First-principles data

Q: What does r²SCAN ΔSCF on r²SCAN+rVV10 geometries give for a surface Zr atom (bonded to 6 O, and to Cl of the adsorbate; 1.6 Å below the adsorbate-free surface's top heavy atom; one of 2 alike) beside the adsorbed product of the step O-H* + TiCl4 → O-TiCl3* + HCl on hydroxylated monoclinic ZrO₂(1̄11) surface (4.5 bridging OH/nm²) (coverage 0.75 per nm²) (remark: its lab check passed, but had no case like this; the product may have lower forms; less sure for a transition metal in a compound)?
A: The core-level Zr 3d5/2 binding-energy shift (relative to the substrate's own line) is 0.06 eV, the initial-state part of the Zr 3d5/2 shift (relative to the substrate's own line) is 0.02 eV and the final-state (screening) part of the Zr 3d5/2 shift (relative to the substrate's own line) is 0.04 eV.